First-principles data

* PdNiSi2 [P2_1/m]: PBE electronic density of states near the Fermi level (within about 0.4 eV) 0.321 states/eV per atom
* Co4PdPtNi8 [P2/m]: PBEsol electronic density of states near the Fermi level (within about 0.4 eV) 1.351 states/eV per atom, electron spin polarization in an energy window around EF -68.71 %, largest atomic spin magnetic moment 1.853 μB